| Compound | Case | Theory | Remark | Energy relative to the polar o-phase (Pca2_1) [meV per formula unit] |
|---|---|---|---|---|
| antipolar orthorhombic HfO2 (Pbca) with 12.5 cat.% Gd, 6.25 cat.% Si and charge-compensating oxygen vacancies (3.12% of O sites) | stress-free, Hf26Gd4Si2O62 SQS supercell, one configuration | DFT (PBEsol) | not checked against measurements; the polar phase is strongly distorted | -1.0 |